DFT results

Sb on Ta's site in Ta3N5 [Cmcm] (on the 8f site with 6 N neighbours at a mean 2.09 Å) was studied in r²SCAN with HSE06 band edges, where its only stable charge state equals 0.00 e.

Within r²SCAN+rVV10 with HSE06 band edges, P on Sb's site in zinc-blende InSb [F-43m] (remark: this method missed its lab check) is found to have an only stable charge state of 0.00 e.

Within DD-RSH-CAM, the point defect S_{Se} in SeZn is found to have an only stable charge state of 0.00 e.

Interstitial Na in GeAsSe [Pnna] was studied in HSE06 (remark: the carriers may be the host's own; a lower state may be missing; a further charge may be stable; this method missed its lab check), where its only stable charge state equals 1 e.

Within DD-RSH-CAM, the point defect Kᵢ in sinoite (N₂OSi₂) (remark: a lower state may be missing; the carriers may be the host's own; a further charge may be stable; this method missed its lab check) is found to have an only stable charge state of 1 e.

The point defect O_{Se} in monoclinic As₂Se₃ (4e site, 2-fold As coordination, ⟨d⟩ = 2.41 Å) was studied in HSE06 (remark: a lower state may be missing), where its only stable charge state equals 0.00 e.

Within DD-RSH-CAM, C on Ge's site in zinc-blende GeSi [F-43m] is found to have an only stable charge state of 0.00 e.

Within HSE06, the point defect Mg_{Cd} in wurtzite CdSe is found to have an only stable charge state of 0.00 e.

Within r²SCAN with HSE06 band edges, Al on Ga's site in zinc-blende GaP [F-43m] is found to have an only stable charge state of 0.00 e.

Within r²SCAN+rVV10 with HSE06 band edges, the point defect In_{Sb} in antimonselite (Sb₂Se₃) (4c Wyckoff site, 5 Se neighbors, mean distance 2.84 Å) (remark: a further charge may be stable) is found to have an only stable charge state of 0.00 e.

Within r²SCAN+rVV10 with HSE06 band edges, the point defect Arᵢ in hexagonal BN (remark: a lower state may be missing) is found to have an only stable charge state of 0.00 e.

The point defect Al_{In} in InP was studied in r²SCAN+rVV10 with HSE06 band edges, where its only stable charge state equals 0.00 e.

Te on S's site in 3R-MoS2 [R3m] (on the 3a site with 3 Mo neighbours at a mean 2.40 Å) was studied in HSE06, where its only stable charge state equals 0.00 e.

Within DD-RSH-CAM, the point defect Na_{In} in InN (remark: a further charge may be stable; this method missed its lab check) is found to have an only stable charge state of 0.00 e.

In on Ti's site in tetragonal PbTiO3 [P4mm] was studied in r²SCAN with HSE06 band edges (remark: a further charge may be stable; this method missed its lab check), where its only stable charge state equals -1 e.

The point defect Ga_{In} in AsIn was studied in HSE06 (remark: this method missed its lab check), where its only stable charge state equals 0.00 e.

The point defect Niᵢ in Si was studied in HSE06 (remark: a lower state may be missing; a further charge may be stable; this method missed its lab check), where its only stable charge state equals 0.00 e.

The point defect C_{Ge} in Ge was studied in DD-RSH-CAM (remark: this method missed its lab check), where its only stable charge state equals 0.00 e.

The point defect P_{As} in AlAs was studied in r²SCAN with HSE06 band edges, where its only stable charge state equals 0.00 e.

Within r²SCAN+rVV10 with HSE06 band edges, Zn on Ge's site in alpha-GeTe [R3m] (remark: a further charge may be stable; this method missed its lab check) is found to have an only stable charge state of 0.00 e.

Within DD-RSH-CAM, Y on Ga's site in zinc-blende GaSb [F-43m] is found to have an only stable charge state of 0.00 e.

The point defect Liᵢ in bixbyite O₃Sc₂ was studied in r²SCAN with HSE06 band edges (remark: a lower state may be missing; the carriers may be the host's own; a further charge may be stable), where its only stable charge state equals 1 e.

The point defect Y_{Ga} in CuAu-ordered Ga₀.₅Al₀.₅As (ordered alloy) was studied in r²SCAN with HSE06 band edges, where its only stable charge state equals 0.00 e.

Within HSE06, the point defect Cr_{As} in monoclinic As₂Te₃ (4i lattice site, nearest-neighbour shell of 6 Te atoms, mean separation 2.87 Å) (remark: this method missed its lab check) is found to have an only stable charge state of 0.00 e.

The point defect Sb_{As} in cubic AsB [F4̄3m, cubic] was studied in r²SCAN with HSE06 band edges, where its only stable charge state equals 0.00 e.

Within r²SCAN with HSE06 band edges, the point defect Naᵢ in CN₄Si₂ [Aea2, orthorhombic] (remark: a lower state may be missing; the carriers may be the host's own; a further charge may be stable) is found to have an only stable charge state of 1 e.

Within DD-RSH-CAM, the point defect C_{Sn} in alpha-OSn [P4/nmm, tetragonal] (remark: this method missed its lab check) is found to have an only stable charge state of 0.00 e.

Within r²SCAN with HSE06 band edges, the point defect Sn_{Ge} in argutite (GeO₂) is found to have an only stable charge state of 0.00 e.

Within DD-RSH-CAM, the point defect P_{As} in ordered In₀.₇₅Al₀.₂₅As [P4̄3m, cubic] (ordered alloy) is found to have an only stable charge state of 0.00 e.

Te on Se's site in 2H-WSe2 [P63/mmc] was studied in r²SCAN+rVV10 with HSE06 band edges, where its only stable charge state equals 0.00 e.

The point defect Oᵢ in B20 RuSi was studied in DD-RSH-CAM (remark: a further charge may be stable; a lower state may be missing; this method missed its lab check), where its only stable charge state equals 0.00 e.

Within r²SCAN with HSE06 band edges, the point defect Oᵢ in 3C-CSi (remark: a further charge may be stable; a lower state may be missing) is found to have an only stable charge state of 0.00 e.